Computed values

a-Si3N4 with an areal density of 4.3 per nm² for NH2 and 4.3 per nm² for NH, (cyclopentadienyl)tris(dimethylamido)hafnium adsorbed on a full inhibitor layer of methanesulfonic acid (bound by MeSO3H + NH2* → CH3SO3* + NH3; 3.4 per nm²), 1.16 nm² surface unit cell / ωB97M-V//r2SCAN+rVV10 (remark: not checked against measurements; one patch of a glass that a learned potential made; the slab has a lower form) / ΔE_ads for the molecularly adsorbed state (negative = stable) -0.92 eV
bare (110) face of molybdenum, bis(cyclopentadienyl)dihydridomolybdenum adsorbed, 1.12 nm² surface unit cell / optB88-vdW//r2SCAN+rVV10 (remark: not checked against measurements; the adsorbed molecule has a nearly broken bond) / ΔE_ads for the molecularly adsorbed state (negative = stable) -3.04 eV
bare (111) face of copper, bis(cyclopentadienyl)ruthenium adsorbed on a full inhibitor layer of aniline (bound by aniline → C6H6N* + ½ H2; 5.4 per nm²), 1.48 nm² surface unit cell / optB88-vdW//r2SCAN+rVV10 (remark: not checked against measurements) / ΔE_ads for the molecularly adsorbed state (negative = stable) -0.57 eV
bare (110) face of tungsten, tetraisopropoxohafnium adsorbed on a full inhibitor layer of aniline (bound by aniline → C6H6N* + ½ H2; 2.0 per nm²), 1.48 nm² surface unit cell / optB88-vdW//r2SCAN+rVV10 (remark: not checked against measurements) / ΔE_ads for the molecularly adsorbed state (negative = stable) -2.02 eV
bare (0001) face of ruthenium, tetraisopropoxohafnium adsorbed on a full inhibitor layer of butanethiol (bound by BuSH → C4H9S* + ½ H2; 5.7 per nm²), less one molecule per cell,, 1.57 nm² surface unit cell / optB88-vdW//r2SCAN+rVV10 (remark: not checked against measurements) / ΔE_ads for the molecularly adsorbed state (negative = stable) -1.38 eV
pristine TiN(100), MoO2Cl2 adsorbed on a full inhibitor layer of butyltrihydroxysilane (bound by Si(nBu)(OH)3 → SiC4H11O3* + ½ H2; 5.6 per nm²), 1.78 nm² surface unit cell / optB88-vdW//r2SCAN+rVV10 (remark: not checked against measurements) / ΔE_ads for the molecularly adsorbed state (negative = stable) -0.46 eV
amorphous HfO2 with 6.7 OH/nm², tetrakis(dimethylamido)hafnium adsorbed on a full inhibitor layer of methanesulfonic acid (bound by MeSO3H + OH* → CH3SO3* + H2O; 4.2 per nm²), 1.19 nm² surface unit cell / optB88-vdW//r2SCAN+rVV10 (remark: not checked against measurements; one patch of a glass that a learned potential made) / ΔE_ads for the molecularly adsorbed state (negative = stable) -1.06 eV
amorphous SiO2 with 4.1 OH/nm², tricarbonyl(trimethylenemethane)ruthenium adsorbed on a full inhibitor layer of butanoic acid (bound by nPrCOOH + OH* → C4H7O2* + H2O; 3.4 per nm²), less one molecule per cell,, 1.45 nm² surface unit cell / HSE06-D3(BJ)//r2SCAN+rVV10 (remark: not checked against measurements; one patch of a glass that a learned potential made; the slab has a lower form) / ΔE_ads for the molecularly adsorbed state (negative = stable) -0.62 eV
amorphous Al2O3 with 7.2 OH/nm², MoO2Br2 adsorbed on a full inhibitor layer of acetylacetone (enol) (bound by Hacac + OH* → C5H7O2* + H2O; 3.6 per nm²), less one molecule per cell,, 1.11 nm² surface unit cell / optB88-vdW//r2SCAN+rVV10 (remark: not checked against measurements; one patch of a glass that a learned potential made; the slab has a lower form) / ΔE_ads for the molecularly adsorbed state (negative = stable) -1.07 eV
amorphous RuO2 film on Ru(0001) bearing 3.8 OH/nm² (model of the native oxide on Ru), HfCl4 adsorbed on a full inhibitor layer of aniline (bound by aniline + OH* → C6H6N* + H2O; 3.8 per nm²), 1.57 nm² surface unit cell / optB88-vdW//r2SCAN+rVV10 (remark: not checked against measurements; its electronic state is in doubt; one patch of a glass that a learned potential made) / ΔE_ads for the molecularly adsorbed state (negative = stable) -0.57 eV
amorphous TiO2 with 4.1 OH per nm², tetrakis(dimethylamido)titanium adsorbed on a full inhibitor layer of aniline (bound by aniline + OH* → C6H6N* + H2O; 2.7 per nm²), 1.46 nm² cell / r2SCAN+rVV10 (remark: not checked against measurements; it binds more strongly between the inhibitors; one patch of a glass that a learned potential made) / ΔE_ads for the molecularly adsorbed state (negative = stable) -1.13 eV
hydroxylated monoclinic ZrO2(-111), with 4.5 bridging OH per nm², MoO2Cl2 adsorbed on a full inhibitor layer of (dimethylamino)trimethylsilane (bound by SiMe3(NMe2) + H* → SiC3H9* + C2H7N; 3.0 per nm²), less one molecule per cell,, 1.33 nm² cell / r2SCAN+rVV10 (remark: not checked against measurements; includes a rearrangement of the surface) / ΔE_ads for the molecularly adsorbed state (negative = stable) -1.94 eV
NH2/NH3-terminated AlN(0001), with NH2 on 3/4 and NH3 on 1/4 of the topmost Al atoms, MoCl5 adsorbed, 1.00 nm² surface unit cell / rev-vdW-DF2//r2SCAN+rVV10 (remark: not checked against measurements; includes a surface proton's move; the polar slab has an unscreened field) / ΔE_ads for the molecularly adsorbed state (negative = stable) -1.12 eV
bare Pt(111), tricarbonyl(trimethylenemethane)ruthenium adsorbed on a full inhibitor layer of (dimethylamino)trimethylsilane (bound by SiMe3(NMe2) → SiC5H14N* + ½ H2; 1.8 per nm²), 1.67 nm² cell / r2SCAN+rVV10 (remark: not checked against measurements; it binds more strongly between the inhibitors) / ΔE_ads for the molecularly adsorbed state (negative = stable) -0.54 eV
bare (001) face of TiSi2 in the C54 structure (Strukturbericht notation), butanethiol adsorbed, 1.57 nm² surface unit cell / RPBE//r2SCAN+rVV10 (remark: not checked against measurements; the slab has a lower form) / ΔE_ads for the molecularly adsorbed state (negative = stable) -0.23 eV
silicon (100) surface, 2×1 dimer reconstruction, with one hydrogen atom on each dimer atom, butylphosphonic acid adsorbed, 1.18 nm² surface unit cell / r2SCAN+rVV10 (remark: not checked against measurements) / ΔE_ads for the molecularly adsorbed state (negative = stable) -0.67 eV
amorphous Ta2O5 with 4.7 OH/nm², bis(ethylcyclopentadienyl)ruthenium adsorbed on a full inhibitor layer of butylphosphonic acid (bound by BuPO3H2 + OH* → PC4H10O3* + H2O; 4.7 per nm²), 1.27 nm² surface unit cell / rev-vdW-DF2//r2SCAN+rVV10 (remark: not checked against measurements; one patch of a glass that a learned potential made; the slab has a lower form) / ΔE_ads for the molecularly adsorbed state (negative = stable) -0.62 eV